DFT results

## atomic Si adsorbed on Si-terminated NbSi2(10-12) precovered with 3.9 N per nm², lateral cell area: 1.53 nm²
rev-vdW-DF2 results
remark: the surface itself rearranges; the layer rearranges into a lower form than its reference; the search may have missed a lower arrangement of the layer
shortest Si(adsorbate)–Si(surface) bond length: 2.32 Å
d_min(Si–Nb), adsorbate Si to surface Nb: 2.96 Å